{"compound": "amorphous In-Zn oxide (In:Zn = 1:5)", "system": "O atom (neighbours Zn at 1.96 Å (which has 4 O), Zn at 1.97 Å (4 O), Zn at 2.09 Å (5 O), In at 2.10 Å (5 O)), defect-free, quenched sample 4", "method": "r2SCAN", "remark": "not checked against measurements; a learned potential made the glass", "initial-state chemical shift of the O 1s binding energy from its mean in the defect-free film [eV]": -0.41}
{"compound": "reaction AlClI₂* → AlI₂* + Cl* on Al-terminated D023-ZrAl₃(110)", "method": "harmonic transition-state theory on r2SCAN+rVV10//rev-vdW-DF2", "remark": "the same calculation in rev-vdW-DF2 missed its lab check on barriers", "base-10 logarithm of the forward reaction rate constant in s⁻¹ at 200 °C": 11.3, "base-10 logarithm of the forward reaction rate constant in s⁻¹ at 300 °C": 11.6, "base-10 logarithm of the forward reaction rate constant in s⁻¹ at 400 °C": 11.7, "common logarithm of the rate constant of the back reaction in s⁻¹ per site, at 300 °C and unit coverages": 10.8, "log10 of the reactive sticking coefficient at 300 °C": 0.0}
{"compound": "Zn2SnO4 (P4122) with Hf on 25% of the Sn sites (3.1×10²¹ cm⁻³)", "system": "periodic array of neutral dopants, at the undoped r2SCAN lattice, no spin-orbit coupling", "method": "r2SCAN", "remark": "the same calculation in HSE06 missed its lab check", "calculated doping-induced band gap change between the host-like band edges [eV]": 0.308}
{"compound": "amorphous oxide with a metal composition of In:Ga:Zn = 1:2:1", "system": "Zn atom (bonded to 3 O; to 4 O without the defect; 1.72 Å from the defect) at an O vacancy (charge 0; the missing O was bonded to 1 In, 1 Ga and 1 Zn; nearest metals Ga at 1.7 Å, Zn at 1.7 Å, In at 2.9 Å, Ga at 3.1 Å and Ga at 3.2 Å)", "method": "HSE06 on r2SCAN geometries", "remark": "such values missed their lab check; a learned potential made the glass; includes a lasting rearrangement of the glass", "⁶⁷Zn C_Q [MHz]": 12.0}
{"compound": "dissociation of adsorbed SiH₃CH₃ into adsorbed SiH₂CH₃ and adsorbed H on Si-terminated MnP-type RhSi(011) (axes b < a < c) precovered with 12.6 Si atoms/nm²", "system": "1.58 nm² of surface per periodic cell", "method": "RPBE//rev-vdW-DF2", "remark": "not checked against measurements; the search may have missed a lower arrangement of the layer", "ΔE_rxn (species adsorbed separately) [eV]": -0.74}
{"compound": "the reaction CH3CH2I* → C2H5* + I* on Mo(110) precovered with 3.6 PF3 per nm²", "system": "1.12 nm² cell", "method": "optB88-vdW//rev-vdW-DF2", "remark": "the same calculation in rev-vdW-DF2 missed its lab check on clean surfaces' barriers; any barrier to entering the layer is left out; further bonds break past the saddle", "apparent activation barrier, referenced to the gas-phase reactant [eV]": -1.68}
{"compound": "rutile TiO2", "space_group": "P42/mnm", "system": "Ru on Ti's site, charge +1, spin 3/2, about D2h symmetry, nucleus: Ti with 6 O at 1.90 to 2.00 Å, 3.01 Å from the atom with the most spin, mean of 2 alike", "method": "HSE06", "remark": "not checked against measurements", "nuclear quadrupole coupling constant CQ of ⁴⁷Ti [MHz]": -16.9, "nuclear quadrupole coupling asymmetry η": 0.00}
{"compound": "ordered Hf₀.₅Zr₀.₅O₂", "space_group": "Pc, #7", "system": "Au(Hf) defect, spin magnetic moments of 1 and 0 μB in charge states -2 and -3, respectively", "method": "DD-r2SCAN", "remark": "it has rearranged away from the named sites; one vibration describes it poorly; the host also self-traps holes; such values missed their lab check", "emission bandwidth at 0 K for hole capture by a center of charge -3 [eV]": 0.39}
{"compound": "6L MoS₂ with AbA/CaC/BcB/CaC/AbA/BcB stacking", "system": "site letters run upward through the stack, cations lowercase and anions uppercase", "method": "HSE06 on r2SCAN+rVV10 geometries", "remark": "not checked against measurements", "Ev(Γ) vs. top-surface vacuum level [eV]": -5.831, "proportion of the valence-band-edge state localised in layer 1 from the bottom [%]": 2, "proportion of the valence-band-edge state localised in layer 2 from the bottom [%]": 8, "proportion of the valence-band-edge state localised in layer 3 from the bottom [%]": 16, "proportion of the valence-band-edge state localised in layer 4 from the bottom [%]": 30, "proportion of the valence-band-edge state localised in layer 5 from the bottom [%]": 34}
{"compound": "ZnEt2 adsorbed on Ge(111), with one Cl on each top Ge atom", "system": "coverage 0.80 per nm², reacted: split into ZnC2H5Cl (with Cl from the surface, unbound) and C2H5 (on Ge), 1 Zn-C bond opened", "method": "r2SCAN+rVV10", "remark": "not checked against measurements; other products may be lower", "reactive adsorption energy relative to the gas-phase molecule (negative = exothermic) [eV]": -1.54}
{"compound": "gaseous Ti(NMe2)3(OSiH3)⁺", "system": "doublet, cation of: tris(dimethylamido)(siloxo)titanium", "method": "ωB97X-D3(BJ)", "Hirshfeld partial charge on titanium [e]": 0.59, "lowest Hirshfeld group charge among the N(CH3)2 ligands [e]": 0.06, "max. Hirshfeld charge per NMe₂ ligand [e]": 0.40, "Hirshfeld charge of the OSiH3 ligand [e]": -0.15, "Hirshfeld atomic spin population of titanium": -0.06, "algebraically smallest sum of Hirshfeld atomic spin populations over one NMe2 ligand": 0.03}
{"compound": "wurtzite GaN", "system": "P(N)–B(Ga), charge 0, Cs symmetry, local vibrational mode: the 3rd highest of 7, mostly of atoms other than the defect's B, in a phonon gap", "method": "HSE06 at r2SCAN's lattice", "remark": "its lab check passed, but had no case like this", "harmonic frequency ω [cm^-1]": 465}
{"compound": "B1 N1", "space_group": "F4̄3m, #216", "system": "knocked-on boron atom, one simulation of a primary knock-on atom with 4 bonds to nitrogen, 0 K cell of 184 atoms, launched with 61.6 eV roughly 3° off [1̄1̄1̄] and 68° from head-on toward a bonded neighbor, launch line passing 0.2 Å from the nitrogen atom 4.7 Å ahead", "method": "r2SCAN molecular dynamics", "PKA kinetic energy at t = 22.57 fs [eV]": 1.54, "PKA kinetic energy at t = 34.05 fs [eV]": 0.22, "PKA kinetic energy at t = 50.86 fs [eV]": 3.85, "PKA kinetic energy at t = 75.93 fs [eV]": 9.87, "PKA kinetic energy at t = 114.8 fs [eV]": 0.25, "PKA kinetic energy at t = 172.29 fs [eV]": 0.49}
{"compound": "exchange reaction AlCl₃(g) + SiH(CH₃)₃(g) → AlHCl₂(g) + SiCl(CH₃)₃(g)", "method": "transition-state theory with Eckart tunneling on PW6B95-D3(BJ)//ωB97X-D3(BJ)", "remark": "not checked against measurements", "log10 k_HPL at 400 °C (k in cm³/molecule/s)": -17.5}
{"compound": "zinc-blende SiC", "system": "Fe(Si) defect, 3C polytype, charge +1, spin 1/2, about D2d symmetry, nucleus: Si with 4 C at 1.88 to 1.91 Å, 3.1 Å from the atom with the most spin, mean of 8 alike", "method": "HSE06", "remark": "the ground state is unsure; may be spin-contaminated; the isotropic part lacks core polarization", "²⁹Si principal hyperfine coupling constant (smallest in magnitude) [MHz]": -10.5, "median-magnitude eigenvalue of A(²⁹Si) [MHz]": -11.0, "largest-magnitude principal value of the ²⁹Si hyperfine tensor [MHz]": -13.1}
{"compound": "amorphous In-Ga-O with In:Ga = 3:1", "system": "O atom (bonded to 2 In and 1 Ga; 4.00 Å from the defect) at interstitial H (charge +1; as a hydroxyl; nearest metals Ga at 2.4 Å, In at 2.6 Å, In at 2.7 Å, In at 2.9 Å and In at 3.1 Å)", "method": "LAK on r2SCAN geometries", "remark": "such values missed their lab check; a learned potential made the glass", "oxygen-17 quadrupolar coupling C_Q [MHz]": 3.26}
{"compound": "α-quartz GeO2", "space_group": "P3121", "system": "Al on Ge's site next to interstitial H, charge 0, C1 symmetry, local vibrational mode: the highest of 6, mainly a stretch of O-H", "method": "r2SCAN", "H→D isotope shift of the defect's harmonic vibrational frequency [cm^-1]": -934.6, "ν(H)/ν(D) (harmonic, H → D at the defect)": 1.373, "¹⁶O → ¹⁸O isotope shift of the harmonic frequency for an O atom 0.98 Å from the defect H atom [cm^-1]": -11.4}
{"compound": "Ga1 In1 O4 Zn1", "space_group": "P2/m, #10", "system": "Oᵢ–Hf(In), cation-ordered structure, In site coordinated by 6 O, average distance 2.19 Å, total magnetic moment 1 μB for q = 0 and 0 μB for q = -1", "method": "r2SCAN", "remark": "one charge is never the lowest (negative U); from an extrapolated curve; such barriers missed their lab check, and real ones can be far lower", "classical hole capture barrier at charge -1 from the configuration coordinate diagram [eV]": 0.04}
{"compound": "shorted MIM capacitor with a wurtzite Al₀.₇₅Y₀.₂₅N(0001) dielectric and W(110) electrodes", "system": "N = 8 cation planes, ordered supercell with zigzag chains of the less abundant cation, bcc W adapted to the film's in-plane lattice, single domain", "method": "RPBE on r2SCAN+rVV10 geometries", "remark": "the same calculation in r2SCAN+rVV10 missed its lab check; the electrode is strained by up to 5.4%; an interface reacted; includes any change in the interface's bonding", "change in electron barrier height on polarisation reversal (pointing away from the electrode minus towards it) [eV]": -0.80}
{"compound": "bare NiSi(010), in the setting Pnma, whose b is the shortest axis", "system": "recoil ejection of Si from the surface, kick along the outward normal to the Si atom, which has 4 Si-Ni and 1 Si-Si bonds to the surface and lies 0.01 Å below the highest atom, 1.13 nm² cell at 0 K, one trajectory after a recoil of 7.208 eV", "method": "r2SCAN molecular dynamics", "height gained by the silicon atom after 77.07 fs [angstrom]": 3.51, "height gained by the silicon atom after 102.76 fs [angstrom]": 4.04, "height gained by the silicon atom after 135.76 fs [angstrom]": 4.53}
{"compound": "gaseous InMe2(iPr-amd)⁺", "system": "doublet, cation of: (N,N'-diisopropylacetamidinato)dimethylindium", "method": "ωB97X-D3(BJ)", "Hirshfeld partial charge on indium [e]": 0.61, "Hirshfeld charge on each CH3 ligand [e]": -0.11, "Hirshfeld charge of the N,N'-diisopropylacetamidinate ligand [e]": 0.62, "Hirshfeld atomic spin population of indium": 0.01, "Hirshfeld spin density on each methyl ligand": 0, "Hirshfeld spin population on the N,N'-diisopropylacetamidinato ligand": 0.99}
{"compound": "α-Al₂O₃", "system": "Be(Al) defect, spin magnetic moments of 1 and 0 μB in charge states 0 and -1, respectively", "method": "DD-r2SCAN", "remark": "such values missed their lab check", "emission FWHM at 0 K for electron capture in charge state 0 [eV]": 0.83}
{"compound": "clean (001) face of TiSi₂ in the C54 structure", "system": "surface Si atom (bonded to 2 Si and 3 Ti, and to S of the adsorbate; 0.1 Å below the adsorbate-free surface's top heavy atom) beside reacted SF4 (split into S (on Si and Ti), 3 × F (on Ti) and F (on Si and Ti)), coverage 0.64 × 10¹⁴ cm⁻²", "method": "r2SCAN on r2SCAN+rVV10 geometries", "remark": "the thin slab distorts; the surface is metastable, as it has a lower form; other products may be lower", "initial-state Bader charge of Si (no core hole) [e]": 0.07, "Bader charge on core-ionised Si, counting the hole's positive charge [e]": -0.74}
{"compound": "exchange reaction MoF₅(g) + SiH(CH₃)₃(g) → MoHF₄(g) + SiF(CH₃)₃(g)", "method": "ωB97X-D3(BJ)", "d(Mo–H) of the new bond in the first product [angstrom]": 1.65, "MBO of the newly formed Mo–H bond in product 1": 0.97, "Hirshfeld atomic charge of molybdenum in product 1 [e]": 0.96, "distance between the newly bonded Si and F atoms in the second product [angstrom]": 1.62, "Si–F Mayer bond order in the second product (new bond)": 1.07, "net charge on Si in the second product from Hirshfeld population analysis [e]": 0.45}
{"compound": "amorphous In-Ga-Zn oxide (In:Ga:Zn = 10:1:1)", "system": "In atom (bonded to 6 O; to 5 O without the defect; 3.76 Å from the defect) at interstitial H (charge -1; as H on metal; nearest metals Zn at 1.8 Å, In at 1.9 Å, In at 2.9 Å, In at 3.3 Å and In at 3.4 Å)", "method": "r2SCAN", "remark": "not checked against measurements; a learned potential made the glass; the structure isn't a minimum in HSE06; usually not the lowest form at this charge; without the cell's charged background, about 0.2 eV higher per unit of positive charge; with the core hole its sign may differ", "initial-state chemical shift of the In 1s binding energy from its mean in the defect-free film [eV]": 0.40, "change in the atom's initial-state In 1s binding energy on introducing the defect [eV]": 0.01}
{"compound": "the reaction Ir(C2H4)2(Cp)* → Ir(cyclo[CCHCHCHCH])(C2H4)2* + H* on Ir(111) precovered with 1.9 (Cp) per nm²", "system": "1.61 nm² cell", "method": "optB88-vdW//rev-vdW-DF2", "remark": "the same calculation in rev-vdW-DF2 missed its lab check on clean surfaces' barriers; the layer has a lower arrangement that the search missed; the barrier may be too high, as the path starts above the reactants' lowest state; any barrier to entering the layer is left out", "apparent activation barrier, referenced to the gas-phase reactant [eV]": -0.67}
{"compound": "a 6-layer stack of WS2 in AbA BcB AbA CaC AbA BcB stacking", "system": "sites lettered from the bottom, anions in capitals", "method": "optB86b-vdW", "remark": "not checked against measurements", "valence-band maximum (VBM) vs. vacuum above the slab [eV]": -5.366, "conduction band minimum relative to the top vacuum level [eV]": -4.290}
{"compound": "C-type Y₂O₃", "system": "Hᵢ–Hf(Y), charge -1, spin 1/2, on the Y site with 6 O at a mean 2.28 Å, about C1 symmetry, nucleus: Hf with 6 O at 2.06 to 2.14 Å, part of the defect, 3.52 Å from the atom with the most spin", "method": "HSE06", "spin-up minus spin-down electron count in the atom's Voronoi cell [electrons]": 0.004, "d-orbital spin population in the atom's PAW sphere [electrons]": 0.003}
{"compound": "Zn2SnO4", "space_group": "P4122", "system": "Ir on Zn's site, on the 4a site with 6 O neighbours at a mean 2.13 Å, in the growth that favours it most, with chemical potentials relative to the elements of 0 eV for Ir and -1.86 eV for Zn", "method": "r2SCAN with HSE06 band edges", "remark": "not checked against measurements", "defect formation energy ΔHD,q (q = +2, EF = EV) [eV]": -3.18, "defect formation energy ΔHD,q (q = +1, EF = EV) [eV]": -1.68, "defect formation energy at mid-gap [eV]": -0.05}
{"compound": "aqueous-phase scission of the gallium–oxygen bond in GaF₂(H₂O)-OGa(OH)₂(H₂O) (a molecular model for Ga₂O₃) by HCl", "system": "explicit solvation by 3 extra waters, 1 molar etchant in preassociated form, bond from metal to entering group formed first", "method": "r2SCAN-D4/SMD//B3LYP-D4", "remark": "this method missed its lab check; the change with temperature is unreliable; the metal has fewer neighbors than in many solids, so may react far more easily than its film; the metal may hold too few waters; ωB97M-V's barriers on metals are below measured ones; forms with a further bridge, which can be much lower, were left out", "base-10 logarithm of the per-bond Eyring rate in s⁻¹ at 80 °C and a pre-associated etchant concentration of 1 mol L⁻¹": 7.5}
{"compound": "Rh", "space_group": "Fm3̄m, #225", "system": "Si impurity on the (111) surface, Si dopant occupying a step-edge Rh lattice site, one dopant per 8.0 Å step length, non-reconstructed (332) vicinal slab, 12.3 Å terraces, close-packed B-step with a triangular microfacet", "method": "PBEsol", "remark": "converged only to about 0.04 eV", "change in work function (Φ − Φ_clean) [eV]": 0.08}
{"compound": "monoclinic gallia", "system": "technetium-on-gallium substitution, charge +2, spin 1, on the Ga site with 6 O at a mean 2.00 Å, about C1 symmetry, nucleus: Ga with 4 O at 1.81 to 1.93 Å, 3.4 Å from the atom with the most spin", "method": "DD-PBE0 on HSE06 geometries", "remark": "the isotropic part lacks core polarization", "⁶⁹Ga isotropic hyperfine coupling [MHz]": 24.6, "⁶⁹Ga anisotropic hyperfine parameter b (A∥ = a + 2b) [MHz]": 2.14}